Calculations on the Ag(001)/LaOBr(001) interface with r2SCAN+rVV10 (remark: this method failed a lab check: a work of adhesion's change between two substrates) yield a work of separation (WoS) of 0.40 J m-2, a work of adhesion W_ad (at most 2γ_metal) of 0.40 J m-2 and a contact angle (CA) of 134 deg.
Calculations on MoSi2(110) (I4/mmm) on a ZnS(0001)A (P63mc) [4H polytype] substrate with r2SCAN+rVV10 (remark: this method failed a lab check: work of separation) yield a work of interfacial separation of 1.28 J m-2.
Calculations on the Cu(001)/Al2SiO5(101) interface with r2SCAN+rVV10 (remark: this method failed a lab check: a work of adhesion's change between two substrates) yield a work of separation (WoS) of 0.84 J m-2, a work of adhesion W_ad (at most 2γ_metal) of 0.84 J m-2 and a contact angle (CA) of 126 deg.
Calculations on GdTaO4(001) (P2/c) on a Bi2GeO5(100) (Cmc21) substrate with r2SCAN+rVV10 yield a work of interfacial separation of 1.94 J m-2, a shortest nearest-neighbour distance across the interface of 2.17 angstrom and an interfacial dipole shift of 0.34 eV.
With r2SCAN+rVV10, we obtain for the W(110)/MoSi-terminated Mo3Si(001) interface a work of separation (WoS) of 4.98 J m-2, a work of adhesion W_ad (at most 2γ_metal) of 4.98 J m-2, a contact angle (CA) of 74 deg and an equilibrium interface separation d_eq of 2.16 angstrom.
Calculations on CuAu(101) on SnO2(110) (rutile structure) with r2SCAN+rVV10 (remark: this method failed a lab check: a work of adhesion's change between two substrates) yield a work of separation (WoS) of 1.39 J m-2, a work of adhesion W_ad (at most 2γ_metal) of 1.39 J m-2 and a contact angle (CA) of 91 deg.
Calculations on SmRh(100) (Pm-3m) on a NaCl(100) (Fm-3m) substrate with r2SCAN+rVV10 (remark: this method failed a lab check: work of separation) yield a work of interfacial separation of 0.72 J m-2.
With r2SCAN+rVV10, we obtain for R-3m Sb(0001) on Pnnm OsSb2(010) (remark: this method failed a lab check: work of separation) a work of interfacial separation of 0.88 J m-2.
Calculations on F-43m ZnS(110) on Pnma Ca3SiO(001) with r2SCAN+rVV10 yield a work of interfacial separation of 1.44 J m-2, a shortest nearest-neighbour distance across the interface of 2.21 angstrom and an interfacial dipole shift of 2.28 eV.
With r2SCAN+rVV10, we obtain for Ga(100) (Cmce) on a BaMg2Bi2(10-11) (P-3m1) substrate (remark: this method failed a lab check: work of separation) a work of interfacial separation of 0.74 J m-2.
Calculations on RuAs2(010) (Pnnm) on a SiGe(110) (F-43m) substrate with r2SCAN+rVV10 yield a work of interfacial separation of 2.26 J m-2, a shortest nearest-neighbour distance across the interface of 2.42 angstrom and an interfacial dipole shift of -0.18 eV.
Calculations on PbTiO3(100) (P4mm) on an InSe(0001) (P-6m2) substrate with r2SCAN+rVV10 yield a work of interfacial separation of 0.35 J m-2, a shortest nearest-neighbour distance across the interface of 2.96 angstrom and an interfacial dipole shift of 0.15 eV.